## ZnGaInO4 (P2/m), F_i–Mg_Zn, Ga and Zn ordered in rows, charge 0, spin 1/2, about C1 symmetry, nucleus: In with 6 O at 2.16 to 2.23 Å, 5.09 Å from the atom with the most spin
r²SCAN on HSE06 geometries results
remark: a lower, rearranged state exists
indium-115 quadrupole coupling constant eQV_zz/h: 184 MHz
net spin within the atom's Voronoi cell: -0.001 electrons

## bixbyite In2O3 (Ia-3), point defect S_O, charge +1, spin 1/2, about C1 symmetry, nucleus: In with 6 O at 2.16 to 2.23 Å, 3.5 Å from the atom with the most spin
HSE06 results
remark: this charge is never the stable one
indium-115 quadrupole coupling constant eQV_zz/h: 166 MHz
quadrupolar asymmetry parameter η_Q: 0.24
net spin within the atom's Voronoi cell: -0.004 electrons
l = 0 projected spin population in the atom's PAW sphere: -0.002 electrons
atomic p spin population ρ_p (PAW sphere): -0.003 electrons